According to transition-state theory with Eckart tunneling on PBE0-D3(BJ)//ωB97X-D3(BJ) (ωB97X-V for some structures), the exchange of ligands between MoOF4(g) and SiH3N(CH3)2(g) producing MoO(N(CH3)2)F3(g) and SiH3F(g) (remark: not checked against measurements; overstated, as the saddle lies below the reactants) has a log10 of the high-pressure-limit rate constant (cm³ molecule⁻¹ s⁻¹) at 100 °C of -14.4, a log10 of the high-pressure-limit rate constant (cm³ molecule⁻¹ s⁻¹) at 200 °C of -14.7, a log10 of the high-pressure-limit rate constant (cm³ molecule⁻¹ s⁻¹) at 300 °C of -14.8 and a log10 of the high-pressure-limit rate constant (cm³ molecule⁻¹ s⁻¹) at 400 °C of -14.9. At the r2SCAN with semicore states level, an In atom (bonded to 5 O at 2.10 to 2.35 Å) in amorphous InGaZnO4 generated with a cooling rate of 3 K/ps (melt-quench model no. 7, without defects) (remark: such values missed their lab check, which had only other elements; a learned potential made the glass; the sign means little, as η is near 1) shows a ¹¹⁵In C_Q of 167 MHz. At the ωB97M-V/SMD//B3LYP-D4 with no outer waters level, the aqueous conversion of [Sn(HO2)(OH)4(H2O)]⁻ (octahedral, singlet, ligand bound by 1 O, protonated at O) to [Sn(HO2)(OH)4]⁻ (trigonal bipyramidal, singlet, ligand bound by 1 O, protonated at O) (balanced by liquid water; ligand, in any protonation state: peroxide) (remark: not checked against measurements) shows a ΔG° at 25 °C of -1.5 kJ/mol. At the DFT (r2SCAN) level, tetragonal Pt3Ga [P4/mbm] (after r2SCAN structural relaxation) shows an a-axis ρ₀λ figure of merit in the constant-mean-free-path approximation of 13.6 ×10⁻¹⁶ Ω m², a ρ₀λ product along c (constant mean free path approximation) of 19.7 ×10⁻¹⁶ Ω m² and a ρλ (constant λ, from direction-averaged σ) of 15.1 ×10⁻¹⁶ Ω m². At the rev-vdW-DF2//r2SCAN+rVV10 level, EtSH adsorbed on amorphous SiO2 with 2.1 OSiMe3 and 2.1 OH per nm² (undissociated, 0.69 molecules/nm²) (remark: not checked against measurements; distant slab atoms move, so it may depend on the cell's size; one small patch, and a learned potential made the glass; the surface is metastable, as it has a lower form) shows an adsorption energy (negative if bound) of -0.45 eV. According to r2SCAN+rVV10, an unsupported (001) nanosheet comprising 6 cationic layers of t-HfO2 (P42/nmc) (hkl for a 3.6 × 3.6 × 5.2 Å cell, ε_biax = -3%, bare) (remark: not checked against measurements) has a layer-resolved ECoN averaged over both slab faces, cation layer 1 from the surface of 4.7, a layer-resolved ECoN averaged over both slab faces, cation layer 2 from the surface of 5.9 and a layer-resolved ECoN averaged over both slab faces, cation layer 3 from the surface of 6.3. At the PBE0-D3(BJ)/SMD//B3LYP-D4 level, aqueous Ge-Si scission with HF2⁻ as the etching species (GeF3-SiH3 cluster for SiGe) (3 additional explicit water molecules, 1 M etchant, associative mechanism) (remark: this method missed its lab check; no saddle was found, so a constrained structure stands in for it) shows a G(TS1) − G(separated reactants) for Ge–F formation at 25 °C of 30.9 kJ/mol. According to ωB97M-V without VV10//ωB97X-D3(BJ), gaseous CN (name: cyano radical) (remark: not checked against measurements) has a mean static electronic polarizability ⟨α⟩ of 3.26 Å3. At the HISS level, a Pt_Si center in silicon-I (net magnetization 0 μB (q = 0), 1 μB (q = -1)) (remark: the spin is unsure; such values missed their lab check) shows a 0 K emission peak width (FWHM) for capture of a CBM electron by the 0 charge state of 0.12 eV. At the DFT (r2SCAN) level, interstitial O at the Σ3 (111)[1-10] symmetric tilt grain boundary in RuAl with the CsCl structure (optimal segregation site, A = 0.62 nm² per solute atom) shows a r_min(O–Al) measured from the solute of 1.88 Å, a r_min(O–Ru) measured from the solute of 2.32 Å, a Bader charge of the O solute of -1.57 e, a Hirshfeld magnetic moment on the O solute atom of 0.00 μ_B and a volume of the Voronoi polyhedron around the O solute of 10.2 Å3. At the B2GP-PLYP-D3(BJ)//ωB97X-D3(BJ) level, the gas-phase DEA channel SnH3(CH=CH2) + e⁻ → SnH3⁻ + C2H3 (remark: not checked against measurements) shows an Eth (thermochemical, 0 K) of 1.43 eV. According to DD-PBE0 on HSE06 geometries, the (P_Si–C_i) defect complex in 4H-silicon carbide (4H polytype, charge 0, spin 1/2, on the hexagonal site of Si, about Cs symmetry, nucleus: C with 1 C at 1.40 Å, 1 P at 1.67 Å and 2 Si at 1.99 to 2.21 Å, part of the defect and with the most spin) has an isotropic HFCC for ¹³C of 32.3 MHz, a dipolar ¹³C hyperfine coupling constant T (A∥ = a_iso + 2T) of 43.5 MHz and a local spin population from Voronoi analysis of 0.462 electrons.